Simulation summary

tetragonal SrCoPO2 (P4/mmm, tetragonal) was studied in PET-OMat-S (machine-learned potential), where its lowest optical-branch frequency at the BZ center (negative for an imaginary mode) equals -123.3 1/cm. fergusonite YNbO4 (C2/c) was studied in DFT (r2SCAN), where its lowest optical-branch frequency at the BZ center (negative for an imaginary mode) equals 131.1 1/cm, its average high-frequency dielectric constant equals 4.468 and its isotropically averaged refractive index n(λ → ∞) equals 2.114. orthorhombic LiNO2 (Imm2, orthorhombic) was studied in DFT (PBEsol), where its lowest optical-branch frequency at the BZ center (negative for an imaginary mode) equals 130.6 1/cm, its average high-frequency dielectric constant equals 2.819 and its isotropically averaged refractive index n(λ → ∞) equals 1.679. A 2D sheet of BiAs3Se2Te4 (keeping the BiSb3Se2Te4 lattice) was studied in DFT (PBE), where its lowest optical-branch frequency at the BZ center (negative for an imaginary mode) equals -68.23 1/cm. trigonal GeSi3 (P3m1, trigonal) (under biaxial strain of -2% in the (10-10) plane) was studied in GFN1-xTB (tight binding), where its lowest optical-branch frequency at the BZ center (negative for an imaginary mode) equals 68.37 1/cm. orthorhombic Cs5LiS6 (Amm2, orthorhombic) was studied in SevenNet-0+D3(BJ) (machine-learned potential) (remark: doubtful: it relaxed to a cell whose proportions differ from the given one's by over 8%), where its lowest optical-branch frequency at the BZ center (negative for an imaginary mode) equals -84.94 1/cm. InAlSb2 (P-4m2) (at 8 GPa) was studied in DFT (LDA), where its lowest optical-branch frequency at the BZ center (negative for an imaginary mode) equals 18.10 1/cm. Within DFT (PBEsol), monoclinic BaPbSn2O6 (Cm, monoclinic) (remark: doubtful: it relaxed to a cell whose proportions differ from the given one's by over 8%) is found to have a lowest optical-branch frequency at the BZ center (negative for an imaginary mode) of -32.55 1/cm. monoclinic Sc3AlO6 (Cm, monoclinic) was studied in MACE-MPA-0+D3(BJ) (machine-learned potential), where its lowest optical-branch frequency at the BZ center (negative for an imaginary mode) equals 57.98 1/cm. Within DFT (PBE), NaZnAs (P4/nmm) (+2.25% biaxial strain in the (001) plane) is found to have a lowest optical-branch frequency at the BZ center (negative for an imaginary mode) of 38.51 1/cm. rhombohedral AgSbS2 (silver antimony sulfide) (R3m, rhombohedral) was studied in DFT (PBE), where its lowest optical-branch frequency at the BZ center (negative for an imaginary mode) equals 26.08 1/cm. triclinic SrGe2O5 (P-1, triclinic) was studied in SevenNet-0 (machine-learned potential), where its lowest optical-branch frequency at the BZ center (negative for an imaginary mode) equals 63.47 1/cm. Sn5ZnP2BiAs (Amm2) was studied in PET-MAD-S 1.6 (machine-learned potential), where its lowest optical-branch frequency at the BZ center (negative for an imaginary mode) equals -58.59 1/cm. tetragonal HfO2 (hafnium oxide) (P4_2/nmc, tetragonal) (under biaxial strain of +1% in the (110) plane) was studied in WC, where its lowest optical-branch frequency at the BZ center (negative for an imaginary mode) equals 78.30 1/cm. Within MACE-MPA-0+D3(BJ) (machine-learned potential), trigonal CsNaSeO4 (P-3m1, trigonal) is found to have a lowest optical-branch frequency at the BZ center (negative for an imaginary mode) of -57.97 1/cm. CuCo2O2S2 (Imma) was studied in SevenNet-0 (machine-learned potential) (remark: doubtful: it relaxed to a cell whose proportions differ from the given one's by over 8%), where its lowest optical-branch frequency at the BZ center (negative for an imaginary mode) equals -59.32 1/cm.